DFT results

reaction of Al(CH3)2Cl with CH3SH to form Al(CH3S)(CH3)2 and HCl in the gas phase; ωB97X-D3(BJ); Al-S distance (new bond in the first product): 2.18 Å; Al-S Mayer bond order (new bond in the first product): 1.20; Hirshfeld charge on the Al in the first product: 0.52 e; H-Cl distance (new bond in the second product): 1.28 Å; H-Cl Mayer bond order (new bond in the second product): 0.99